1. NH2 adsorbed on fluorinated rutile GeO2(110), with 5.6 terminal F and 5.6 bridging F per nm², coverage 0.93 per nm², intact: RPBE-D3//r2SCAN+rVV10 (remark: not checked against measurements; depends on the slab's thickness) adsorption energy (negative if bound) -0.22 eV
2. AuAl2 (space group Fm-3m), B trapped at a vacancy of Al, B next to 7 Al and 1 Au, one Au atom moved from its own site to a site of Al: r2SCAN+rVV10 on rescaled r2SCAN geometries (remark: not checked against measurements; the lowest interstitial has a host atom off its site, which may take a high barrier to reach) binding energy of interstitial B to the vacancy (positive if they attract, without zero-point energy) 2.26 eV, binding energy of interstitial B to the vacancy (positive if they attract, with zero-point energy from r2SCAN) 2.26 eV
3. zinc-blende InP (space group F-43m), Mn on In's site, charge -1, spin 5/2, about Td symmetry, nucleus: P with 4 In at 2.55 to 2.57 Å, 6.43 Å from the atom with the most spin, mean of 12 alike: DD-PBE0 on HSE06 geometries net spin on the atom (in its Voronoi cell) 0.007 electrons
4. HfZrO4 (space group Pc), interstitial N, net spin 1 μB at charge -2 and 0 μB at charge -3: HISS + one-dimensional multiphonon theory with HSE06 coupling (remark: one charge is never the lowest (negative U); the same atoms are lower as another defect; such values missed their lab check badly, and real capture can be far faster) direct multiphonon capture cross-section at 300 K (electron capture at charge -2) 4.3e-22 cm²
5. amorphous Ga<sub>2</sub>O<sub>3</sub>, O atom (bonded to 3 Ga; 3.96 Å from the defect) at an O vacancy holding one H (charge +1; as H on metal; the missing O was bonded to 3 Ga; nearest metals Ga at 1.9 Å, Ga at 1.9 Å, Ga at 2.2 Å, Ga at 3.2 Å and Ga at 3.4 Å): DFT (r2SCAN) (remark: such values missed their lab check; a learned potential made the glass) quadrupole coupling C_Q of ¹⁷O 5.56 MHz, field-gradient asymmetry η 0.80
6. wurtzite ZnO, cobalt replacing zinc (CoZn), defect conc. 1E20/cm3, q = +1, 4 unpaired e⁻, directional avg., excl. free-carrier scattering: r2SCAN + T-matrix and Boltzmann transport (remark: this method missed its lab check on dopants that give free carriers; the defect's scattering is probably a little low; leaves out scattering by the defect's spin or reorientation; the change in the bonds probably reaches beyond the atoms calculated) lattice thermal conductivity at 300 K (free paths limited by boundaries to 20 nm) 10.3 W/(m K), lattice thermal conductivity at 300 K (free paths limited by boundaries to 100 nm) 20.1 W/(m K), lattice thermal conductivity at 300 K (free paths limited by boundaries to 1000 nm) 33.0 W/(m K)
7. third intermediate in the aqueous cleavage of the Ti-N bond of Ti(NH2)3-NHTi(NH2)3 (a cluster model of a nitrogen-rich nitride of Ti) by H2O2 (keeping its O-O bond), 3 further explicit waters, etchant at 1 mol/L, a path on which the metal first binds the new group; at this point: with the bond whole and a new group other than water on the metal: B3LYP-D4/C-PCM Ti-N distance (bond to the leaving group) 2.222 Å
8. a free-standing (101) film of 8 cation layers cut from polar orthorhombic (Pca21) ZrO2, polar axis c, with 3 × (O replaced by NH) on each face per 37 Å² cell: one-shot HSE06 on r2SCAN+rVV10 orbitals and geometries (remark: not checked against measurements; it may have no barrier to the lower form; sensitive to the arrangement of H; only metastable; the k-mesh can miss a band edge) ionisation energy (polarization's positive face) 4.60 eV, ionisation energy (polarization's negative face) 6.14 eV, electron affinity (polarization's positive face) 0.80 eV, electron affinity (polarization's negative face) 2.33 eV, computed band gap (counting any surface states) 3.8 eV
9. Mg-Ta co-doped m-ZrO<sub>2</sub> (P21/c), 6.25 cat% Mg and 12.5 cat% Ta, fully relaxed, single Zr<sub>26</sub>Ta<sub>4</sub>Mg<sub>2</sub>O<sub>64</sub> SQS: DFT (LDA) (remark: not checked against measurements) mean optical permittivity 5.30
10. bare Ag(111), ordered monolayer of the thiol C11H25NS (R-SH → RS* + ½ H2, R = 11-aminoundecyl): BEEF-vdW on rev-vdW-DF2 geometries (remark: not checked against measurements; without the metal adatoms that real thiolates bind; a small difference, which magnifies errors) reaction energy per added molecule (on going from 3.97 to 4.63 per nm², negative if favourable) -1.3 eV, reaction energy per added molecule (on going from 4.63 to 5.56 per nm², negative if favourable) -0.8 eV
11. cubic In<sub>2</sub>O<sub>3</sub>, tin replacing indium adjacent to nitrogen replacing oxygen (SnIn–NO), charge 0, C1 symmetry, atom: the defect's N, with 1 Sn and 3 In as neighbours: DFT (r2SCAN) single-atom (Einstein) wavenumber (stiffest axis, with all other atoms held) 675 cm-1, single-atom (Einstein) wavenumber (middle axis, with all other atoms held) 539 cm-1, single-atom (Einstein) wavenumber (softest axis, with all other atoms held) 493 cm-1
12. (0001) slab in vacuum with 6 cation layers cleaved from bulk wurtzite GaN (space group P6_3mc), 2×2 periodicity, 1 N³⁻ per 35 Å² cell added to the positive termination and stripped from the negative one: r2SCAN+rVV10 (remark: not checked against measurements) mean bond length of N bound to 3 cations (at the polarization's positive face) 1.99 Å, mean Bader charge of N bound to 3 cations (at the polarization's positive face) -1.36 e, mean bond length of N bound to 4 cations (at the polarization's positive face) 1.97 Å, mean Bader charge of N bound to 4 cations (at the polarization's positive face) -1.58 e
13. amorphous In-Ga-Zn-O (In:Ga:Zn = 1:1:2), O atom (bonded to 1 Ga and 2 Zn; 3.65 Å from the defect) at an O vacancy holding two H (charge +2; as one H on metal and a hydroxyl; the missing O was bonded to 1 Ga and 2 Zn; nearest metals Ga at 1.9 Å, Zn at 2.0 Å, Zn at 2.5 Å, Ga at 3.3 Å and Zn at 3.4 Å): DFT (r2SCAN) (remark: such values missed their lab check; a learned potential made the glass) quadrupole coupling C_Q of ¹⁷O -3.32 MHz, field-gradient asymmetry η 0.85
14. Re (space group P6<sub>3</sub>/mmc), self-supporting film (orientation (0001), thickness 0.67 nm), 3-layer slab: DFT (r2SCAN) (remark: not checked against measurements) excess energy over the bulk crystal (0 K) 0.830 eV/atom, excess energy per nominal surface area (0 K) 3.03 J/m²
15. sapphire (Al<sub>2</sub>O<sub>3</sub>), gold replacing aluminum (AuAl), charge +1, spin 1/2, about C1 symmetry, nucleus: O with 3 Al at 1.84 to 2.00 Å and 1 Au at 2.16 Å, 2.16 Å from the atom with the most spin: PBEsol on HSE06 geometries isotropic ¹⁷O hyperfine coupling a -61.7 MHz, axial ¹⁷O hyperfine coupling b (A∥ = a + 2b) -37.0 MHz, net spin on the atom (in its Voronoi cell) 0.220 electrons
16. the aqueous oxidation of the Ge-Sn bond of Ge(OH)3-SnH3 (a cluster model of GeSn) by peracetic acid, 3 further explicit waters, etchant at 1 mol/L, multistep oxidation: ωB97M-V/SMD//B3LYP-D4 (remark: this method missed its lab check; a structure keeps a stray imaginary mode) Gibbs energy of the first transition state relative to the separated reactants (Ge-O forms, 25 °C) 79.2 kJ/mol
17. Si vacancy near the SiO<sub>2</sub> interface with fully relaxed (001)-oriented Si<sub>0.25</sub>Ge<sub>0.75</sub>, a-SiO<sub>2</sub> side, 0.2 Å from interface 1, local coordination 2 O + 2 Si: HISS (remark: one site in one model; shallow levels aren't counted; the defect moves or rebonds away from this site; includes a wider rearrangement of the stack) stable charge with the Fermi level at the VBM of Si0.25Ge0.75 0.00 e, stable charge with the Fermi level at the CBM of Si0.25Ge0.75 -2 e
18. gas-phase reaction WHCl<sub>5</sub> + H<sub>2</sub> → WH<sub>2</sub>Cl<sub>4</sub> + HCl: PBE0-D3(BJ)//ωB97X-D3(BJ) (remark: the same calculation in ωB97M-V missed its lab check on activation energies; a lower saddle may exist) activation enthalpy at 298 K (from separated reactants, singlet path) 77.1 kJ/mol
19. amorphous In-Ga-Zn-O (In:Ga:Zn = 4:1:1), O atom (bonded to 4 In at 2.15 to 2.47 Å), melt-quench model no. 6, without defects: HSE06 on r2SCAN geometries (remark: such values missed their lab check; a learned potential made the glass) quadrupole coupling C_Q of ¹⁷O -2.23 MHz
20. amorphous In-Ga-Zn-O (In:Ga:Zn = 1:3:2), O atom (bonded to 2 In and 2 Ga; 3.91 Å from the defect) at an O vacancy with one H 2.1 Å away (charge -1; as H on metal; the missing O was bonded to 1 In, 1 Ga and 1 Zn; the metals nearest to the vacant site are Zn at 1.5 Å, Ga at 1.6 Å, In at 2.4 Å, Ga at 3.1 Å and Zn at 3.3 Å): HSE06 on r2SCAN geometries (remark: such values missed their lab check; a learned potential made the glass; the structure isn't a minimum in HSE06; metals trap two of the electrons, and in HSE06 such forms are almost never as stable as charge +1) quadrupole coupling C_Q of ¹⁷O 3.79 MHz
21. Ge (space group Fd-3m), Au_Ge at the 90° Shockley partial, Burgers vector 1/6⟨112⟩, line along ⟨110⟩, glide plane (111), core structure: glide set, with the double-period reconstruction, one defect per 16.1 Å of line: DFT (r2SCAN) distance from Au to its nearest atom (in the bulk, charge -1) 2.45 Å, Löwdin charge of Au (in the bulk, charge -1) 0.72 e
22. W (space group Im-3m), random substitution of tungsten by magnesium, concentration of 3.0 per 100 host sites: DFT-PBEsol density of states at the Fermi level 0.43 states/(eV atom)
23. structurally reorganized variant of NH<sub>2</sub>- and NH-bearing amorphous Si<sub>3</sub>N<sub>4</sub>, one impact of a neutral 5 eV O atom, incidence ⊥ surface, N 1.12 Å off the incident axis at depth 4.2 Å, Si 0.41 Å off it at depth 5.2 Å, slab T = 0 K, depth from the top host atom (+ below, − above): r2SCAN molecular dynamics (remark: one trajectory, not a mean; a learned potential made the glass) depth of the projectile (at 48.8 fs) 2.89 Å, depth of the projectile (at 56.3 fs) 3.51 Å, depth of the projectile (at 63.2 fs) 3.92 Å, depth of the projectile (at 67.4 fs) 4.01 Å, depth of the projectile (at 121.4 fs) 4.10 Å, depth of the projectile (at 193.4 fs) 4.10 Å
24. rock-salt MgO, vanadium replacing magnesium, charge +2, spin 1/2, about D4h symmetry, nucleus: V with 6 O at 1.90 to 1.99 Å, part of the defect and with the most spin: hybrid DFT (HSE06) net spin on the atom (in its Voronoi cell) 0.964 electrons, net s spin on the atom (in its PAW sphere) 0.006 electrons, net p spin on the atom (in its PAW sphere) 0.009 electrons, net d spin on the atom (in its PAW sphere) 0.948 electrons